Computed values

Q: What does r²SCAN give for trigonal Ti2Ni4GaAl in P-3m1?
A: The density of states at the Fermi level is 0.66 per eV per atom.

Task: estimate the HSE result for monoclinic NaLi3Pa2S6 in C2/m.
Answer: calculated VBM–CBM gap 1.3 eV

Q: What does r²SCAN give for inverse Heusler Mn2CoSi in F-43m?
A: The bulk modulus B0 is 168 GPa.

Task: estimate the r²SCAN result for orthorhombic La2MoC2 in Pnma.
Answer: interband ε2 averaged over 800–2500 nm 22

Q: What does r²SCAN give for monoclinic Ta2TeSe2 in P2_1/m?
A: The maximum ρλ over the transport axes is 91.7 ×10⁻¹⁶ Ω m².

Task: estimate the r²SCAN result for hexagonal CuTi4N3 in P6_3/mmc.
Answer: ωp 3.45 eV, rms electron group velocity at EF 3.55 ×10⁵ m/s, ρ0 × λ 15.5 ×10⁻¹⁶ Ω m², ħω_p,min 3.07 eV, Drude plasma energy (maximum over directions) 3.62 eV and figure of merit ρλ along the optimal transport axis 14.0 ×10⁻¹⁶ Ω m²

Q: What does r²SCAN give for tetragonal Ni9GaSb2 in P4/mmm?
A: The Sb quadrupolar coupling constant CQ (absolute value) is 23.0 MHz and the highest Sb NQR frequency is 6.91 MHz.

Task: estimate the r²SCAN result for Sc2Rh3Zn in P-3m1.
Answer: Im ε_inter at ħω = 0.5 eV 36, Im ε_inter at ħω = 0.75 eV 45, Im ε_inter at ħω = 1 eV 44, Im ε_inter at ħω = 1.25 eV 34, Im ε_inter at ħω = 1.5 eV 27 and Im ε_inter at ħω = 2 eV 16

Q: What does r²SCAN give for Hf2Rh6B in Fm-3m?
A: The Im ε_inter at ħω = 0.5 eV is 36, the Im ε_inter at ħω = 0.75 eV is 38, the Im ε_inter at ħω = 1 eV is 31, the Im ε_inter at ħω = 1.25 eV is 17, the Im ε_inter at ħω = 1.5 eV is 13 and the Im ε_inter at ħω = 2 eV is 20.

Task: estimate the r2SCAN+U result for triclinic Na2V(SO4)F3 in P-1.
Answer: energy separation to the next valence band of the same spin 0.35 eV and energy distance to the opposite-spin VBM 0.11 eV

Q: What does r²SCAN give for V7Rh6 in R-3m?
A: The ωp is 1.91 eV, the rms electron group velocity at EF is 1.60 ×10⁵ m/s, the ρ0 × λ is 24.2 ×10⁻¹⁶ Ω m², the ħω_p,min is 1.89 eV, the Drude plasma energy (maximum over directions) is 1.95 eV and the figure of merit ρλ along the optimal transport axis is 22.4 ×10⁻¹⁶ Ω m².

Q: What does r²SCAN give for Mg2NiAuN in P4/mmm?
A: The bulk modulus B0 is 117 GPa.

Q: What does r²SCAN give for monoclinic Sc6SnSe5 in C2/m?
A: The Im ε_inter at ħω = 0.5 eV is 20, the Im ε_inter at ħω = 0.75 eV is 6.1, the Im ε_inter at ħω = 1 eV is 3.6, the Im ε_inter at ħω = 1.25 eV is 3.3, the Im ε_inter at ħω = 1.5 eV is 4.7 and the Im ε_inter at ħω = 2 eV is 9.6.

Q: What does r²SCAN give for monoclinic Ba6Ca2RuIr3O18 in Cm?
A: The 5p orbital population per Ba atom (occupied states) is 5.9, the centroid of the occupied Ba 5p PDOS (EF = 0) is -12.27 eV, the 4d orbital population per Ru atom (occupied states) is 5.5, the centroid of the occupied Ru 4d PDOS (EF = 0) is -4.99 eV, the 5d orbital population per Ir atom (occupied states) is 6.3 and the centroid of the occupied Ir 5d PDOS (EF = 0) is -4.80 eV.

Task: estimate the r²SCAN result for Mn4GeS8 in F222.
Answer: convex hull distance ΔE_hull 67 meV atom⁻¹, E_coh per atom 3.84 eV per atom and ρ 3.47 g/cm^3

Q: What does HSE give for triclinic RbSbSe2 in P-1?
A: The calculated minimum direct energy gap is 2.28 eV, the calculated band-gap energy (incl. SOC) is 2.14 eV and the calculated direct band gap with SOC is 2.23 eV.